Crystal; System; Functional; Remark; Parent-crystal ΔE vs. bulk monoclinic (P21/c) [meV per cation]
Pbcn ZrO2 (011) slab in vacuum (8 cation layers); top and bottom surfaces each with 3 H2O added per 38 Å², Miller indices of the 5.0 × 5.6 × 5.2 Å cell; LDA on r2SCAN+rVV10 geometries; not checked against measurements; 198.1
vacuum-separated HfO2 (101) slab containing 8 cation planes and constructed from the non-centrosymmetric orthorhombic structure (space group Pca2_1); polar axis c, with 1 × (3 O replaced by 2 N) on each face per 36 Å² cell, faces named by its polarization as cut; HSE06 on r2SCAN+rVV10 geometries; not checked against measurements; 72.4
a free-standing (101) film of 5 cation layers cut from tetragonal (P42/nmc) Hf0.5Zr0.5O2; indexed on a 3.6 × 3.6 × 5.2 Å cell, Hf and Zr in alternate planes, with 3 NH3 taken up on each face per 45 Å² cell; r2SCAN+rVV10; not checked against measurements; 94.9